First-principles data

CaMg2P2O8 (R3m, no. 160); DFT-PBE (remark: doubtful: the cell and its end members may not have kept one structure); ΔE_mix vs. R-3m Ca3P2O8 and R-3m Mg3P2O8 38.58 meV atom⁻¹